{"formula": "Sc₃Ru₂Ir", "sg": "P3̄m1", "xc": "HSE06", "remark": "doubtful: it includes the strain energy of another functional's geometry", "ΔE_f [eV atom⁻¹]": -0.92}
{"formula": "CsNaPH", "sg": "P3m1", "xc": "PBEsol", "ΔE_f [eV atom⁻¹]": -0.35}